Computed values

AsSbS<sub>3</sub>, isolated sheet
functional: SCAN
remark: doubtful
electron affinity: 4.8 eV

orthorhombic digallium tetrachloride (Pnna), ε<sub>biax</sub> = +3% in the (001) plane
functional: PBEsol
energy relative to the unstrained cell: 2.901 meV/atom
mean in-plane stress, positive in tension: 0.449 GPa